HoCoGa5 [P4/mmm]; DFT-r2SCAN (remark: metallic, and in good metals electrons carry most of the heat); Pugh ratio (K/G): 1.59; longitudinal sound velocity vL: 4.73 km s⁻¹; transverse wave speed cT: 2.77 km s⁻¹; average elastic wave velocity vm: 3.07 km s⁻¹; θD: 357 K; lower limit of lattice thermal conductivity: 0.87 W m-1 K-1
NaFe3(PO4)3 [C2/c]; r2SCAN+U; Pugh ratio (K/G): 2.11; longitudinal sound velocity vL: 6.98 km s⁻¹; transverse wave speed cT: 3.76 km s⁻¹; average elastic wave velocity vm: 4.20 km s⁻¹; θD: 559 K; lower limit of lattice thermal conductivity: 1.6 W m-1 K-1